DFT results

Q: What does r²SCAN+U give for As1 Fe1 Ni1 O5 (P$\bar{1}$)?
A: The calculated band gap is 1.98 eV.

Task: estimate the HSE06 result for Au1 Br7 Te1 (P1).
Answer: calculated band gap 1.80 eV

Task: estimate the HSEsol result for In2TiCl6 (Fm-3m).
Answer: calculated band gap 2.21 eV

Q: What does HSE06 give for CsCuI2 (I-4m2)?
A: The calculated band gap is 3.27 eV.

Q: What does r2SCAN give for Sc2ZrO2S2 (P63/mmc)?
A: The calculated band gap is 0.00 eV.

Task: estimate the HSE06 result for SrFeH8 (P4/nmm).
Answer: calculated band gap 3.89 eV

Q: What does DD-r²SCANH with spin-orbit coupling give for La2 Mg1 O6 Ti1 (P2$_{1}$/c)?
A: The calculated band gap is 5.64 eV.

Task: estimate the HSE06 result for Cl1 Li1 O3 (P1).
Answer: calculated band gap 5.03 eV

Task: estimate the HSE06 result for Li1 Lu1 Se4 Si1 (Pmn2$_{1}$).
Answer: calculated band gap 1.84 eV

Q: What does r²SCAN+U give for Ag1 Cl8 Ni3 (P2/m)?
A: The calculated band gap is 0.23 eV.

Q: What does HSE06 give for F8 Pd1 Pt1 (C2)?
A: The calculated band gap is 2.31 eV.

Task: estimate the HSE06 result for Bi2 Cu1 K1 S4 (Cmc2$_{1}$).
Answer: calculated band gap 1.42 eV

Task: estimate the HSE06 result for As1 Cr2 O6 Sb1 (R3).
Answer: calculated band gap 4.10 eV

Q: What does HSE06 give for MnAsO4 (C2/c)?
A: The calculated band gap is 2.66 eV.

Task: estimate the r2SCAN result for F6 Rb1 V1 (Fm$\bar{3}$m).
Answer: calculated band gap 3.79 eV

Q: What does HSE06 give for Rb2CuCoCl6 (I4/mmm)?
A: The calculated band gap is 2.25 eV.